DFT results

LDA predicts that the (100) Ir2Zn2B surface (#127) (5.7 Å slab) has a work function φ of 4.4 eV.
r2SCAN predicts that the (001) Ti2Ta2C3 surface (#12) (10.4 Å slab) has a work function φ of 3.2 eV.
HSE06 gives the (100) surface of SrLa4Se5 (I4/mmm) (8.5 Å film) a work function φ of 2.3 eV.
HSE06 predicts that the (11-20) PtBi2Se surface (#166) (5.9 Å slab) has a work function φ of 4.5 eV.
r2SCAN gives the (110) Sc4Zr surface (#87) (5.1 Å slab) a work function φ of 3.0 eV.
vdW-DF3-opt1 predicts that the (110) Y5AsSb4 surface (#139) (12.1 Å slab) has a work function φ of 4.2 eV.
PBEsol predicts that the (100) BaAg2Bi2 surface (#129) (7.4 Å slab) has a work function φ of 4.0 eV.
TM gives the (001) Au5Ag2 surface (#15) (11.2 Å slab) a work function φ of 4.7 eV.